Simulation summary

MgZn2S3 (P31m, No. 157), substitutional P impurity at the S site (next to 4 Zn), on 1 of 18 sublattice sites | r²SCAN | calculated widest DOS gap near the Fermi level EF: 2.650 eV | calculated E_LUMO − E_HOMO: 0.000 eV